According to GGA-PBEsol, Ti₄Ni₃ (#191) (remark: without LO-TO splitting) has a top zone-centre optical mode of 371 cm^-1.